InGaZnO4 quenched into the amorphous state at 270 K ps⁻¹, O atom (neighbours Zn at 1.98 Å (which has 6 O), Zn at 2.00 Å (4 O), In at 2.17 Å (5 O), In at 2.18 Å (6 O)), defect-free, melt-quenched sample 7, broadened by 1 eV, energy scale aligned to the experimental peak of ZnO
functional: LAK with a full core hole on r2SCAN geometries
remark: not checked against measurements; a learned potential made the glass
peak cross-section of the O K-edge absorption (1st of 2 peaks): 1.10 Mb
peak cross-section of the O K-edge absorption (2nd of 2 peaks): 0.37 Mb

amorphous In-Ga-Zn oxide (In:Ga:Zn = 1:3:6), O atom (neighbours Zn at 1.94 Å (which has 4 O), Zn at 1.96 Å (4 O), Zn at 1.97 Å (4 O), In at 2.36 Å (6 O)), defect-free, quenched sample 8, 1 eV broadening, energy scale calibrated to ZnO's measured peak
functional: r2SCAN with a full core hole
remark: not checked against measurements; a learned potential made the glass
peak cross-section of the O K-edge absorption (1st of 4 peaks): 1.05 Mb
peak cross-section of the O K-edge absorption (2nd of 4 peaks): 1.09 Mb
peak cross-section of the O K-edge absorption (3rd of 4 peaks): 0.67 Mb
peak cross-section of the O K-edge absorption (4th of 4 peaks): 0.56 Mb

amorphous In-Ga-Zn-O (In:Ga:Zn = 3:2:1), O atom (of a hydroxyl; neighbours Ga at 1.93 Å (which has 5 O), In at 2.23 Å (6 O); H at 0.987 Å; 0.99 Å from the defect) at interstitial H (charge +1; as a hydroxyl; nearest metals Ga at 2.4 Å, In at 2.6 Å, Ga at 2.7 Å, Ga at 3.1 Å and Ga at 3.2 Å), broadening of 1 eV, energy axis shifted so the ZnO peak matches experiment
functional: r2SCAN with a full core hole
remark: not checked against measurements; a learned potential made the glass; includes a lasting rearrangement of the glass
peak cross-section of the O K-edge absorption (1st of 3 peaks): 1.07 Mb
peak cross-section of the O K-edge absorption (2nd of 3 peaks): 1.29 Mb
peak cross-section of the O K-edge absorption (3rd of 3 peaks): 0.39 Mb

amorphous In-Ga-Zn oxide (In:Ga:Zn = 1:4:1), O atom (neighbours Ga at 1.82 Å (which has 4 O), Ga at 1.88 Å (5 O), Zn at 2.06 Å (5 O)), defect-free, quenched sample 8, 1 eV broadening, energy scale calibrated to ZnO's measured peak
functional: r2SCAN with half a core hole
remark: not checked against measurements; a learned potential made the glass
peak cross-section of the O K-edge absorption (1st of 2 peaks): 1.08 Mb
peak cross-section of the O K-edge absorption (2nd of 2 peaks): 1.22 Mb

amorphous GaZnO_x (Ga/Zn = 1/5), O atom (of a hydroxyl; neighbours Zn at 1.97 Å (which has 4 O), Zn at 1.98 Å (4 O), Zn at 2.46 Å (5 O); H at 0.971 Å; 0.97 Å from the defect) at interstitial H (charge +1; as a hydroxyl; nearest metals Zn at 2.3 Å, Zn at 2.3 Å, Zn at 2.5 Å, Zn at 2.6 Å and Zn at 2.6 Å), broadening of 1 eV, energy axis shifted so the ZnO peak matches experiment
functional: r2SCAN with a full core hole
remark: not checked against measurements; a learned potential made the glass
peak cross-section of the O K-edge absorption (1st of 2 peaks): 1.39 Mb
peak cross-section of the O K-edge absorption (2nd of 2 peaks): 0.44 Mb

amorphous InZnO_x (In/Zn = 1/3), O atom (neighbours Zn at 1.93 Å (which has 4 O), Zn at 1.98 Å (4 O), Zn at 2.03 Å (4 O), In at 2.25 Å (5 O)), defect-free, melt-quenched sample 7, broadened by 1 eV, energy scale aligned to the experimental peak of ZnO
functional: LAK with a full core hole on r2SCAN geometries
remark: not checked against measurements; a learned potential made the glass
peak cross-section of the O K-edge absorption (1st of 5 peaks): 1.04 Mb
peak cross-section of the O K-edge absorption (2nd of 5 peaks): 0.88 Mb
peak cross-section of the O K-edge absorption (3rd of 5 peaks): 0.57 Mb
peak cross-section of the O K-edge absorption (4th of 5 peaks): 0.40 Mb
peak cross-section of the O K-edge absorption (5th of 5 peaks): 0.34 Mb

amorphous In-Zn oxide (In:Zn = 2:1), O atom (neighbours Zn at 1.95 Å (which has 4 O), Zn at 2.02 Å (5 O), In at 2.18 Å (5 O), In at 2.44 Å (6 O)), defect-free, quenched sample 8, 1 eV broadening, energy scale calibrated to ZnO's measured peak
functional: LAK with a full core hole on r2SCAN geometries
remark: not checked against measurements; a learned potential made the glass
peak cross-section of the O K-edge absorption (1st of 3 peaks): 1.04 Mb
peak cross-section of the O K-edge absorption (2nd of 3 peaks): 0.82 Mb
peak cross-section of the O K-edge absorption (3rd of 3 peaks): 0.62 Mb

amorphous GaZnO_x (Ga/Zn = 1/1), O atom (neighbours Ga at 1.83 Å (which has 4 O), Ga at 1.90 Å (4 O), Zn at 1.98 Å (4 O); 3.75 Å from the defect) at an O vacancy (charge 0; the missing O was bonded to 2 Ga and 2 Zn; nearest metals Ga at 1.2 Å, Ga at 1.6 Å, Zn at 2.4 Å, Zn at 2.4 Å and Zn at 3.4 Å), broadening of 1 eV, energy axis shifted so the ZnO peak matches experiment
functional: LAK with a full core hole on r2SCAN geometries
remark: not checked against measurements; a learned potential made the glass
peak cross-section of the O K-edge absorption (1st of 3 peaks): 0.94 Mb
peak cross-section of the O K-edge absorption (2nd of 3 peaks): 1.05 Mb
peak cross-section of the O K-edge absorption (3rd of 3 peaks): 0.41 Mb

amorphous InGaO_x (In/Ga = 2/1), O atom (neighbours Ga at 1.85 Å (which has 4 O), In at 2.08 Å (5 O), In at 2.31 Å (5 O); 2.19 Å from the defect) at an O vacancy (charge +2; the missing O was bonded to 2 In and 2 Ga; nearest metals In at 2.1 Å, Ga at 2.2 Å, In at 2.2 Å, Ga at 2.5 Å and Ga at 3.7 Å), broadening of 1 eV, energy axis shifted so the ZnO peak matches experiment
functional: LAK with a full core hole on r2SCAN geometries
remark: not checked against measurements; a learned potential made the glass
peak cross-section of the O K-edge absorption (1st of 3 peaks): 0.88 Mb
peak cross-section of the O K-edge absorption (2nd of 3 peaks): 0.78 Mb
peak cross-section of the O K-edge absorption (3rd of 3 peaks): 0.37 Mb

amorphous InGaO_x (In/Ga = 1/5), O atom (neighbours Ga at 1.85 Å (which has 4 O), Ga at 1.89 Å (4 O), Ga at 1.89 Å (4 O)), defect-free, melt-quenched sample 4, broadened by 1 eV, energy scale aligned to the experimental peak of ZnO
functional: r2SCAN with a full core hole
remark: not checked against measurements; a learned potential made the glass
peak cross-section of the O K-edge absorption (1st of 3 peaks): 1.50 Mb
peak cross-section of the O K-edge absorption (2nd of 3 peaks): 0.87 Mb
peak cross-section of the O K-edge absorption (3rd of 3 peaks): 0.45 Mb